We ran PBEsol on Er on Hf's site in monoclinic HfO2 (P21/c) (charge -1) and found that its Er–O distance to the 2 nearest O neighbors is 2.14 Å, its radial force constant k_r between Er and each of its 2 nearest O neighbours is 6.4 eV/Å², its distance between Er and its 3rd closest O neighbor is 2.21 Å, its Er–O bond-stretching force constant k (3rd closest O atom) is 4.8 eV/Å², its d(Er–O) for the 4th nearest O atom is 2.24 Å and its Er–O stretching force constant for the 4th nearest O atom is 3.3 eV/Å².